* Sc₂Cr₄Zn₃C₃ (C2/c): r2SCAN meta-GGA 3d orbital population per Sc atom (occupied states) 1.9, band center ε_3d − EF of occupied Sc states -2.40 eV, 3d orbital population per Cr atom (occupied states) 5.1, band center ε_3d − EF of occupied Cr states -2.32 eV, 3d orbital population per Zn atom (occupied states) 9.9, band center ε_3d − EF of occupied Zn states -7.19 eV
* NbPtGe (P6̄2m): r2SCAN meta-GGA 4d orbital population per Nb atom (occupied states) 4.3, band center ε_4d − EF of occupied Nb states -2.58 eV, 5d orbital population per Pt atom (occupied states) 8.9, band center ε_5d − EF of occupied Pt states -4.37 eV, 4s orbital population per Ge atom (occupied states) 1.3, band center ε_4s − EF of occupied Ge states -10.19 eV
* Ti₂CuZn (P4/mmm): r2SCAN meta-GGA 3d orbital population per Ti atom (occupied states) 3.1, band center ε_3d − EF of occupied Ti states -1.47 eV, 3d orbital population per Cu atom (occupied states) 9.7, band center ε_3d − EF of occupied Cu states -3.29 eV, 3d orbital population per Zn atom (occupied states) 9.9, band center ε_3d − EF of occupied Zn states -7.22 eV
* Cm₆IrCl₁₁ (C2/m): r2SCAN+rVV10 Cm 6d orbital occupancy per atom 1.6, occupied Cm 6d band center relative to the VBM -3.90 eV, Cm 5f orbital occupancy per atom 7.2, occupied Cm 5f band center relative to the VBM -4.14 eV, 5d orbital population per Ir atom (occupied states) 7.8, DOS-weighted average of E − E_VBM over occupied Ir 5d states -2.76 eV
* Cs₃GaTe₄ (Imm2): r2SCAN+rVV10 5p orbital population per Cs atom (occupied states) 6.0, band center ε_5p − EF of occupied Cs states -8.46 eV, 4s orbital population per Ga atom (occupied states) 1.1, band center ε_4s − EF of occupied Ga states -6.70 eV, 4p orbital population per Ga atom (occupied states) 2.0, 5s orbital population per Te atom (occupied states) 1.8
* Y₃ZnGa₁₂ (P4/mmm): r2SCAN meta-GGA 4p orbital population per Ga atom (occupied states) 2.0, band center ε_4p − EF of occupied Ga states -3.62 eV
* Y₂Zr₂GaSb (I4mm): r2SCAN meta-GGA 4d orbital population per Y atom (occupied states) 2.0, band center ε_4d − EF of occupied Y states -1.69 eV, 4d orbital population per Zr atom (occupied states) 3.1, band center ε_4d − EF of occupied Zr states -1.53 eV, 4s orbital population per Ga atom (occupied states) 1.2, band center ε_4s − EF of occupied Ga states -6.24 eV
* HfZrPd4Al2 (P-6m2): r2SCAN meta-GGA 3p orbital population per Al atom (occupied states) 2.3, band center ε_3p − EF of occupied Al states -2.97 eV
* ordered W₀.₅Mo₀.₅Rh₃ (P6̄m2): r2SCAN meta-GGA 5d orbital population per W atom (occupied states) 4.7, band center ε_5d − EF of occupied W states -3.56 eV, 4d orbital population per Mo atom (occupied states) 5.1, band center ε_4d − EF of occupied Mo states -3.35 eV, 4d orbital population per Rh atom (occupied states) 8.2, band center ε_4d − EF of occupied Rh states -3.42 eV
* Mg₃Cu₄Al₇ (C2/m): r2SCAN meta-GGA 3d orbital population per Cu atom (occupied states) 9.7, band center ε_3d − EF of occupied Cu states -3.97 eV, 3p orbital population per Al atom (occupied states) 2.6, band center ε_3p − EF of occupied Al states -3.70 eV
* Mg₃₀FeAlO₃₂ (P4/mmm): r2SCAN+U 3d orbital population per Fe atom (occupied states) 6.9, DOS-weighted average of E − E_VBM over occupied Fe 3d states -1.50 eV, 3p orbital population per Al atom (occupied states) 0.7, DOS-weighted average of E − E_VBM over occupied Al 3p states -7.76 eV, 2p orbital population per O atom (occupied states) 5.5, DOS-weighted average of E − E_VBM over occupied O 2p states -5.97 eV
* Ca₂InSn₅ (Pbam): r2SCAN meta-GGA 5s orbital population per In atom (occupied states) 1.4, band center ε_5s − EF of occupied In states -4.88 eV, 5p orbital population per In atom (occupied states) 2.0, band center ε_5p − EF of occupied In states -3.26 eV, 5s orbital population per Sn atom (occupied states) 1.7, band center ε_5s − EF of occupied Sn states -6.78 eV
* La2Y3Pd2 (C2/m): r2SCAN meta-GGA 5d orbital population per La atom (occupied states) 2.3, band center ε_5d − EF of occupied La states -1.19 eV, 4f orbital population per La atom (occupied states) 0.1, band center ε_4f − EF of occupied La states -1.07 eV, 4d orbital population per Y atom (occupied states) 1.9, band center ε_4d − EF of occupied Y states -1.54 eV
* C₁₂H₁₂Br₂Cl₂CuN₂ (P1̄): r2SCAN+rVV10 2p orbital population per N atom (occupied states) 3.4, DOS-weighted average of E − E_VBM over occupied N 2p states -5.74 eV, 1s orbital population per H atom (occupied states) 0.7, DOS-weighted average of E − E_VBM over occupied H 1s states -6.04 eV, 3d orbital population per Cu atom (occupied states) 9.4, DOS-weighted average of E − E_VBM over occupied Cu 3d states -2.50 eV
* Sc₆CoAs₂ (P6̄2m): r2SCAN meta-GGA 4p orbital population per As atom (occupied states) 4.1, band center ε_4p − EF of occupied As states -3.62 eV
* Sr₂Au₇Ge (P4̄m2): r2SCAN meta-GGA 5d orbital population per Au atom (occupied states) 9.8, band center ε_5d − EF of occupied Au states -4.42 eV, 4s orbital population per Ge atom (occupied states) 1.8, band center ε_4s − EF of occupied Ge states -8.12 eV, 4p orbital population per Ge atom (occupied states) 3.0, band center ε_4p − EF of occupied Ge states -3.25 eV
* Ba₃Ca₄Ag₄ (Immm): r2SCAN meta-GGA 5p orbital population per Ba atom (occupied states) 6.0, band center ε_5p − EF of occupied Ba states -14.46 eV, 4d orbital population per Ag atom (occupied states) 9.9, band center ε_4d − EF of occupied Ag states -4.99 eV
* Pb2CdO2F2 (C2/m): r2SCAN+rVV10 2p orbital population per O atom (occupied states) 5.0, DOS-weighted average of E − E_VBM over occupied O 2p states -2.24 eV, 2p orbital population per F atom (occupied states) 5.7, DOS-weighted average of E − E_VBM over occupied F 2p states -3.65 eV
* TlBiHgF₆ (P3̄1c): r2SCAN meta-GGA 6p orbital population per Bi atom (occupied states) 1.0, DOS-weighted average of E − E_VBM over occupied Bi 6p states -4.22 eV, 5d orbital population per Hg atom (occupied states) 9.9, DOS-weighted average of E − E_VBM over occupied Hg 5d states -4.60 eV, 2p orbital population per F atom (occupied states) 5.6, DOS-weighted average of E − E_VBM over occupied F 2p states -3.14 eV
* ordered In₀.₂Ga₀.₄Al₀.₄ (P4/mbm): r2SCAN meta-GGA 4p orbital population per Ga atom (occupied states) 2.0, band center ε_4p − EF of occupied Ga states -4.11 eV, 3p orbital population per Al atom (occupied states) 1.9, band center ε_3p − EF of occupied Al states -4.48 eV
* Ba2SrGaO (P4/mmm): r2SCAN+rVV10 2p orbital population per O atom (occupied states) 5.3, band center ε_2p − EF of occupied O states -3.96 eV
* RbAc₂CoO₅ (P4/mbm): r2SCAN+U 5f orbital population per Ac atom (occupied states) 0.4, DOS-weighted average of E − E_VBM over occupied Ac 5f states -1.67 eV, 2p orbital population per O atom (occupied states) 4.8, DOS-weighted average of E − E_VBM over occupied O 2p states -1.76 eV
* Cu₃ScTe₄ (P4̄3m): r2SCAN+rVV10 5p orbital population per Te atom (occupied states) 4.5, band center ε_5p − EF of occupied Te states -2.47 eV
* Cu11Ga9 (P2/m): r2SCAN meta-GGA 3d orbital population per Cu atom (occupied states) 9.7, band center ε_3d − EF of occupied Cu states -3.77 eV, 4s orbital population per Ga atom (occupied states) 1.2, band center ε_4s − EF of occupied Ga states -6.81 eV, 4p orbital population per Ga atom (occupied states) 2.4, band center ε_4p − EF of occupied Ga states -4.01 eV
* La3Pd2Cu3 (Cmcm): r2SCAN meta-GGA 3d orbital population per Cu atom (occupied states) 9.7, band center ε_3d − EF of occupied Cu states -3.02 eV
* Y₂Ir₃PtSi₄ (P4̄m2): r2SCAN meta-GGA 4d orbital population per Y atom (occupied states) 2.1, band center ε_4d − EF of occupied Y states -2.98 eV, 5d orbital population per Ir atom (occupied states) 8.1, band center ε_5d − EF of occupied Ir states -3.55 eV, 5d orbital population per Pt atom (occupied states) 8.9, band center ε_5d − EF of occupied Pt states -4.69 eV
* K2Cu2HfTe4 (C222): r2SCAN+rVV10 3p orbital population per K atom (occupied states) 6.0, DOS-weighted average of E − E_VBM over occupied K 3p states -14.57 eV, 3d orbital population per Cu atom (occupied states) 9.8, DOS-weighted average of E − E_VBM over occupied Cu 3d states -2.25 eV, 5d orbital population per Hf atom (occupied states) 3.1, 5s orbital population per Te atom (occupied states) 1.8
* Mg₄Cu (I4/m): r2SCAN meta-GGA 3d orbital population per Cu atom (occupied states) 9.9, band center ε_3d − EF of occupied Cu states -3.37 eV
* RbAg₂NbSe₄ (Ama2): r2SCAN+rVV10 4p orbital population per Rb atom (occupied states) 6.0, DOS-weighted average of E − E_VBM over occupied Rb 4p states -11.05 eV, 4d orbital population per Ag atom (occupied states) 9.7, DOS-weighted average of E − E_VBM over occupied Ag 4d states -3.88 eV, 4d orbital population per Nb atom (occupied states) 4.1, 4p orbital population per Se atom (occupied states) 4.6
* CsBiMo₂O₈ (P3̄): r2SCAN meta-GGA 4d orbital population per Mo atom (occupied states) 3.4, DOS-weighted average of E − E_VBM over occupied Mo 4d states -3.69 eV, 2p orbital population per O atom (occupied states) 4.8, DOS-weighted average of E − E_VBM over occupied O 2p states -2.07 eV
* TiVWMo₃ (P2₁/m): r2SCAN meta-GGA 3d orbital population per Ti atom (occupied states) 2.8, band center ε_3d − EF of occupied Ti states -1.65 eV, 3d orbital population per V atom (occupied states) 3.9, band center ε_3d − EF of occupied V states -1.54 eV, 5d orbital population per W atom (occupied states) 5.0, band center ε_5d − EF of occupied W states -2.35 eV
* ScFePH (P4/nmm): r2SCAN meta-GGA 3d orbital population per Sc atom (occupied states) 1.9, band center ε_3d − EF of occupied Sc states -3.44 eV, 3d orbital population per Fe atom (occupied states) 6.8, band center ε_3d − EF of occupied Fe states -3.16 eV, 3p orbital population per P atom (occupied states) 4.0, band center ε_3p − EF of occupied P states -4.36 eV